DFT results

At the LAK + Landauer transport level, the (33-61) twin boundary in WC-type WC (remark: the same calculation in r2SCAN missed its lab check on pure metals' clean boundaries) shows a specific resistance of 11.0 fΩ m², a mean electron reflection probability of 69.1 % and a Landauer conductance per area of 0.06305 ×10¹⁵ S/m².

According to r²SCAN + Landauer transport, the Σ3 (552)/(112)[11̄0] asymmetric tilt grain boundary in CsCl-type RuAl (remark: this method missed its lab check on pure metals' clean boundaries) has a specific resistance of 1.61 fΩ m², a mean electron reflection probability (incident from the (552) grain) of 69.0 %, a mean electron reflection probability (incident from the (112) grain) of 68.8 % and a Landauer conductance per area of 0.4271 ×10¹⁵ S/m².

According to PBEsol + Landauer transport, the Σ13 (510)[001] symmetric tilt grain boundary in CsCl-type IrAl (remark: the same calculation in r2SCAN missed its lab check on pure metals' clean boundaries; the boundary changed form in its last relaxation) has a specific resistance of 6.22 fΩ m², a mean electron reflection probability of 67.8 % and a Landauer conductance per area of 0.1090 ×10¹⁵ S/m².

At the LAK + Landauer transport level, the face-centred cubic Ir(111) contact with a 4-atomic-layer hexagonal close-packed Re(0001) interlayer (bottom to top, strain up to 1%, close-packed rows parallel, leads aligned) (remark: the same calculation in r2SCAN missed its lab check on sharp joins of pure metals; an idealized interface) shows a specific resistance of 1.14 fΩ m², a mean electron reflection probability of 67.6 % and a Landauer conductance per area of 0.5928 ×10¹⁵ S/m².